Task: estimate the r²SCAN+rVV10 result for orthorhombic AsTe₅ (Cmmm).
Answer: calculated band gap 0.00 eV